Simulation summary

The reaction S-S + H2O → S-OH + H-S of one molecule with one S-S bond in vitreous GeS2 (at a representative 2.06 Å bond whose attacked S binds 1 S and 1 Ge and whose leaving S binds 1 S and 1 Ge at 102° to the bond) was studied in r2SCAN on r2SCAN+rVV10 geometries (remark: not checked against measurements; a learned potential made the glass), where its initial-state energy (molecule next to the bond) referenced to the free gas and the bare glass equals -0.16 eV.

The reaction Ge-O + CH3OH → Ge-OCH3 + H-O of one molecule with one Ge-O bond in vitreous GeO2 (for one 1.77 Å Ge–O bond chosen for its low-energy transition state, attacked Ge coordinated by 4 O, leaving O by 2 Ge, Ge–O–Ge angle 124°) was studied in r2SCAN+rVV10 (remark: not checked against measurements; a learned potential made the glass; other bonds change too), where its initial-state energy (molecule next to the bond) referenced to the free gas and the bare glass equals -1.05 eV.

The reaction Si-O + HBr → Si-Br + H-O of one molecule with one Si-O bond in vitreous MgSiO3 (at one 1.64 Å bond of the attacked SiO4 unit, selected for low transition-state energy, the leaving O bound to 1 Si and 2 Mg at 116° and 134° from the bond) was studied in r2SCAN on r2SCAN+rVV10 geometries (remark: not checked against measurements; a learned potential made the glass; other bonds change too; the search is unsure in glasses with a metal), where its initial-state energy (molecule next to the bond) referenced to the free gas and the bare glass equals 1.43 eV.

Within r2SCAN on r2SCAN+rVV10 geometries, the reaction Si-C + CH3OH → Si-OCH3 + H-C of one molecule with one Si-C bond in amorphous SiBCN with 8% H (modelled as Si28B24N54C8H10) (at one 1.82 Å bond picked for a low transition state, with the attacked Si bonded to 3 N and 1 C, and the leaving C to 1 B and 2 Si at angles of 106° and 133° to the bond) (remark: not checked against measurements; the glass is a bond-switching model; other bonds change too; this glass's gap and easiest reactions may be those of defects; counted from a lower form of the glass) is found to have an initial-state energy (molecule next to the bond) referenced to the free gas and the bare glass of -0.33 eV.

The reaction Si-CH3 + HBr → Si-Br + CH4 of one molecule with one Si-CH3 bond in porous organosilicate glass (SiCOH) with a CH3:Si ratio of 2:3 (Si27C18O45H54 model) (single typical site: bond length 1.84 Å, Si under attack with 3 O and 1 C neighbors, departing C with 3 H and 1 Si neighbors and angles to the bond of 110°, 111° and 111°) was studied in PBE0-D3(BJ) on r2SCAN+rVV10 geometries (remark: not checked against measurements; the glass is a bond-switching model), where its initial-state energy (molecule next to the bond) referenced to the free gas and the bare glass equals -0.41 eV.

The reaction Y-O + NH3 → Y-NH2 + H-O of one molecule with one Y-O bond in vitreous Y2O3 (for cleavage of one 2.19 Å bond selected for a low transition-state energy, where the attacked Y has 6 O neighbors and the departing O has 3 Y neighbors, with angles of 113° and 124° to the bond at that O) was studied in r2SCAN+rVV10 (remark: not checked against measurements; a learned potential made the glass; other bonds change too; the search is unsure in glasses with a metal; includes a lasting rearrangement of the glass), where its initial-state energy (molecule next to the bond) referenced to the free gas and the bare glass equals -0.38 eV.

Within r2SCAN on r2SCAN+rVV10 geometries, the reaction B-O + H2S → B-SH + H-O of one molecule with one B-O bond in Si28B6P4O75 model of BPSG with three B and two P for every 14 Si (at one 1.37 Å bond between the attacked B (bonded to 3 O) and the leaving O (bonded to 1 B and 1 Si, bond angle 127°), selected for its low transition state) (remark: not checked against measurements; the glass is a bond-switching model) is found to have an initial-state energy (molecule next to the bond) referenced to the free gas and the bare glass of 0.18 eV.